Calculated properties

compound; functional; remark; result
free-standing 2H-WS₂ monolayer with Se at the S site; rev-vdW-DF2; "a lower bound, as the guest's own compounds aren't counted; not checked against measurements"; "neutral defect formation energy under W-rich conditions, with μ_Se referenced to solid Se -0.74 eV; neutral defect formation energy under S-rich conditions, with μ_Se referenced to solid Se 0.50 eV"
free-standing 2H-MoS₂ monolayer with Sn at the Mo site; HSE06 hybrid DFT; not checked against measurements; formation energy when neutral (from α-Sn and bcc Mo) 5.69 eV